DFT results

rVV10 run on Sb₆Se₄Te₅ in #12, point defect Br_Se (3-fold site), 1-in-12 replacement finished: unit-cell edge length a = 20.21 angstrom, cell length b = 4.331 angstrom, c-axis lattice parameter = 14.05 angstrom, ⟨d⟩ from the doped site to its 3 NNs = 3.169 angstrom, per-atom volume change ΔV/V0 = 1.196 %
BEEF-vdW run on Hf₂PtAu(100) surface in #11, film 10.2 angstroms in thickness (remark: doubtful) finished: N(E) within ~0.2 eV of EF = 0.674 states/eV per atom
SevenNet-l3i5 (machine-learned potential) run on SrCO3 in P21/m finished: enthalpy of formation = -2.30 eV per atom; vs expt.: SrCO3 (strontianite, Pnma): formation enthalpy = -1218.7 kJ/mol (298 K)
DFT-r2SCAN run on Hf₃TiC₄ in #47, neutral point defect Ti_Hf (site 2 of 2), pure-element reservoirs, 32-atom supercell finished: energy of formation = 0.45 eV
DFT (LDA) run on Ti₂Pt₃Zn(100) surface in #12, film 12.3 angstroms in thickness finished: E_vac − EF = 3.96 eV
r²SCAN+rVV10 run on CdSnZn₂Te₄ in #82, point defect Ga_Cd, 1-in-4 replacement (remark: doubtful: it includes the strain energy of another functional's geometry) finished: substitution energy E_sub = 0.99 eV
SevenNet-0 (machine-learned potential) run on WPd₃(100) surface in #59, film 6.8 angstroms in thickness finished: specific surface energy = 2.12 J/m2
MVS run on fergusonite lutetium tantalate in #15, point defect Sc_Lu, 1-in-4 replacement finished: calculated maximum gap around the Fermi energy = 4.693 eV, calculated energy gap between occupied and unoccupied states = 4.693 eV
DFT (LDA) run on Mg₃RhAg₂ in #123, point defect Mn_Mg (13-fold site), 1-in-12 replacement finished: N(E) within ~0.4 eV of EF = 0.334 states/eV per atom, near-EF spin polarization = 2.31 %, net spin magnetisation per cell = 3.925 Bohr magnetons, largest atomic spin magnetic moment = 3.651 Bohr magnetons
HSE12s run on Li₂BaSrBi₂(112̄0) surface in #164, film 4.9 angstroms in thickness finished: ionisation energy = 3.31 eV
MEAM (force field) run on MnFe₂CoNi₆ in #11 finished: polycrystalline transverse sound velocity = 3.032 km/s, θD from elastic constants = 449.8 K
PET-MAD-S 1.6 (machine-learned potential) run on Ta₂W₂C₃Si in #12 finished: cell volume per atom = 12.2 Å^3/atom
r²SCAN+SOC run on Ti5TaRu6 in Immm, (001) surface, 13.0 Å film (remark: doubtful: it includes the strain energy of another functional's geometry) finished: specific surface energy = 2.68 J/m2
PBEsol+D3(BJ) run on KNa₂GaH₆ in #225 finished: enthalpy of formation = 0.02 eV per atom
PET-OMAD-S (machine-learned potential) run on SrIn₄Ga₃ in #123, neutral point defect V_Sr, pure-element reservoirs, 32-atom supercell finished: energy of formation = 2.21 eV
PBEsol+DMFT run on Mn4AlC2As in P-6m2 finished: largest paramagnetic-state d-shell local moment at long times = 1.305 Bohr magnetons, maximum instantaneous local moment of a d shell = 2.264 Bohr magnetons
DFT-PBEsol run on KCaBrI₂ in #11 finished: bulk elastic modulus = 8 GPa
HSE12 run on Mn2Ga3 in P4/m finished: N(E) within ~0.4 eV of EF = 0.324 states/eV per atom, near-EF spin polarization = -25.23 %, largest atomic spin magnetic moment = 4.030 Bohr magnetons
DFT-PBEsol run on Ba8Bi5Te in I-4, neutral C interstitial, 28-atom cell, from the pure elements finished: energy of formation = 3.24 eV
r²SCAN+D3(BJ) run on YGeS(100) surface in #129, film 11.2 angstroms in thickness finished: N(E) within ~0.2 eV of EF = 0.362 states/eV per atom
DFT-PBEsol run on LaGaSe₂(110) surface in #63, film 8.2 angstroms in thickness finished: N(E) within ~0.2 eV of EF = 0.205 states/eV per atom
DFT-HSE06 run on BaIrNiAs₂(100) surface in #119, film 6.0 angstroms in thickness finished: E_vac − EF = 3.41 eV
r²SCAN+D4 run on BeZnS₂(010) surface in #8, film 5.4 angstroms in thickness finished: calculated Eg^dir = 2.923 eV
DFT-r2SCAN run on Mg₅Pd₆Sn in #10 finished: unit-cell edge length a = 4.523 angstrom, cell length b = 6.307 angstrom, c-axis lattice parameter = 7.027 angstrom